Calculated properties

iron (#229), B–vacancy complex, ferromagnetic, B with 14 Fe neighbors
functional: RPBE
shortest boron-iron distance: 2.39 angstrom
d(B–V_Fe) with the vacancy at the nearest ideal Fe site: 0.00 angstrom